Formula & Space group & System & Method & Remark & Result \\
\hline
Ag$_2$HgPbSTe$_3$ & Cm, monoclinic & - & LDA & - & atomic volume 30.4 Å³/atom \\
CsK$_2$Cu$_3$As$_2$ (cesium potassium copper arsenide) & R$\bar{3}$m, rhombohedral & P = 4 GPa & HSE06 & - & theoretical E$_g$^dir 1.756 eV \\
Ba3SrSn2S8 & C2 & - & r2SCAN & without LO-TO splitting & highest phonon wavenumber at q = 0 (without LO–TO splitting) 355 1/cm \\
TaTi$_2$SiC$_4$ & P3m1, trigonal & - & r2SCAN & - & lowest Γ-point phonon frequency excluding acoustic modes (imaginary reported as negative) 81.22 1/cm \\
Hf-W-Pd compound Hf$_2$WPd & P4/mmm, tetragonal & uniaxial strain ε = +3% along [110] & PET-OMat-S (machine-learned potential) & - & lowest Γ-point phonon frequency excluding acoustic modes (imaginary reported as negative) 79.53 1/cm \\
Sc-Cu compound ScCu$_3$ & Fm$\bar{3}$m, cubic & fixed ScZn$_3$ cell & r²SCAN+SOC & - & average DOS within approximately ±0.2 eV of the Fermi level 0.628 states/eV per atom; mean Fermi velocity ⟨v$_F$⟩ 5.465 10⁵ m/s \\
BaPdTe$_2$O$_6$ & C2/c, monoclinic & - & PBEsol & - & aggregate shear-wave velocity V$_S$ 1.509 km/s; Debye temperature (elastic) 193.6 K \\
ordered Mg$_{1.5}$Zn$_{0.5}$SnO$_4$ & R$\bar{3}$m, rhombohedral & - & SevenNet-l3i5 (machine-learned potential) & - & elastic tensor component C$_{44}$ 49.12 GPa; Poisson's ratio (Voigt–Reuss–Hill average) 0.320; polycrystalline longitudinal elastic wave velocity v$_l$ 6.461 km/s; aggregate shear-wave velocity V$_S$ 3.324 km/s; Debye temperature (elastic) 487.5 K \\
Rh6CuNiAl4 & I4/mmm & -1.5% biaxial strain in the (100) plane & PET-OMat-S (machine-learned potential) & - & atomic volume 13.1 Å³/atom \\
RaSr$_2$Se$_3$ (radium strontium selenide) & P$\bar{3}$m1, trigonal & - & PBEsol & - & total (electronic + ionic) dielectric constant 12.4 \\
ZnHg3S4 & R3m & - & Stillinger-Weber (force field) & - & bulk modulus 79 GPa \\
Pt-Ag compound PtAg$_3$ & Pm$\bar{3}$m, cubic & - & PBEsol & - & dimensionless electron–phonon coupling λ$_{el}$-ph 0.133; electronic MFP λ$_e$ (T = 300 K) 38.24 nm \\
ordered TiSi$_{0.5}$Ge$_{0.5}$ & P2/m, monoclinic & - & vdW-DF2 & - & average DOS within approximately ±0.2 eV of the Fermi level 0.592 states/eV per atom \\
Ag-Pt compound AgPt & P4/nmm, tetragonal & SL with (m, n) = (4, 4) & r2SCAN & - & average DOS within approximately ±0.4 eV of the Fermi level 0.759 states/eV per atom \\
ordered Ga$_{0.25}$Al$_{0.75}$P$_{0.75}$Sb$_{0.25}$ & Amm2, orthorhombic & - & MACE-MPA-0 (machine-learned potential) & - & Voigt–Reuss–Hill shear modulus 37.62 GPa; modulus of elasticity (Hill average) 97.85 GPa; Poisson's ratio (Voigt–Reuss–Hill average) 0.300; calculated Vickers hardness (empirical relation) 5.681 GPa; polycrystalline longitudinal elastic wave velocity v$_l$ 6.273 km/s; aggregate shear-wave velocity V$_S$ 3.351 km/s \\
Ca$_4$PBr$_5$ & C2/m, monoclinic & - & DD-RSH-CAM & - & theoretical E$_g$^dir 3.942 eV \\